Computed values

Crystal, System, Theory, Remark, Result
methyl-functionalized amorphous SiO2 (model of SiOCH) with 2.8 Si-CH3/nm² and 1.4 OH/nm², "reaction OH* + BuSH → SBu* + H2O (BuSH = butanethiol), 1.45 nm² cell, gas at 10 Pa", transition-state theory on rev-vdW-DF2//r2SCAN+rVV10, this method missed its lab check on sticking probabilities; one patch of a glass that a learned potential made; the slab may have a lower form; with estimated vibrations, "Arrhenius activation energy at 250 °C, relative to the adsorbed state 1.61 eV; base-10 logarithm of the unimolecular rate constant from the adsorbed state in s⁻¹ at 250 °C -4.0; log10 of the rate constant of the reverse reaction in s⁻¹ at 250 °C 4.4; log10 of the reaction probability per surface collision at 250 °C -14.9"
"amorphous Si3N4 with 4.3 NH2 and 4.3 NH per nm², carrying the product of N-H* + Ru(EtCp)(dmpd) → N-Ru(EtCp)* + Hdmpd", "reaction Ru(EtCp)* + H2 → RuH(EtCp)* + H* (with that H on an atom that held the fragment), 1.16 nm² cell, gas at 10 Pa", transition-state theory on HSE06-D3(BJ)//r2SCAN+rVV10, "not checked against measurements; a higher saddle may lie on the way; an unconfirmed saddle; from a constrained structure, not a true saddle; includes a rearrangement of the surface; its edge-sharing tetrahedra may be unusually reactive; one patch of a glass that a learned potential made; the precursor's own reaction is doubtful; the reference surface relaxed to a lower form; the slab has a lower form", "Arrhenius activation energy at 250 °C, relative to the adsorbed state 0.77 eV; base-10 logarithm of the unimolecular rate constant from the adsorbed state in s⁻¹ at 250 °C 5.5; log10 of the forward rate per site in s⁻¹ at 250 °C, ignoring the reverse reaction -2.8"
clean Ru(0001) surface, "reaction C6H9* + H2O → hexyne + OH* at a full inhibitor layer of 3-hexyne (bound by hexyne → C6H9* + ½ H2; 3.2 per nm²), 1.57 nm² cell, gas at 10 Pa", transition-state theory on rev-vdW-DF2//r2SCAN+rVV10, r2SCAN+rVV10 missed its lab check on layers' densities and losses; a higher saddle may lie on the way, "Arrhenius activation energy at 250 °C, relative to the adsorbed state 0.73 eV; base-10 logarithm of the unimolecular rate constant from the adsorbed state in s⁻¹ at 250 °C 5.7; log10 of the rate constant of the reverse reaction in s⁻¹ at 250 °C 4.1; log10 of the reaction probability per surface collision at 250 °C -16.8"